First-principles data

* amorphous InGaZnO4 with a low mass density of 5.53 g cm⁻³, In atom (with a share of the trapped electrons; neighbours O at 2.18, 2.19, 2.20 and 2.22 Å; nearest metal In at 2.85 Å; 2.13 Å from the defect) at an O vacancy holding one H (charge -1; as H on metal; the missing O was bonded to 2 In and 1 Ga; nearest metals In at 1.9 Å, Ga at 1.9 Å, In at 2.1 Å, Zn at 3.9 Å and Zn at 3.9 Å): r²SCAN (remark: a learned potential made the glass; metals trap two of the electrons, and in HSE06 such forms are almost never as stable as charge +1) gain of s electrons in the atom's sphere (relative to the same atom without the defect) 0.11